{"formula": "TaNbP2", "sg": "Imm2, No. 44", "case": "Hf_Nb center, 11.1% Hf doping, -2% biaxial strain in the (001) plane ({001} in the parent tetragonal cell)", "xc": "GGA-PBE", "calculated highest occupied to lowest unoccupied eigenvalue gap [eV]": 0.000}
{"formula": "PbSnO2", "sg": "P4mm", "case": "sheet, 3 layers", "xc": "rev-vdW-DF2", "remark": "doubtful", "ionisation energy [eV]": 5.60}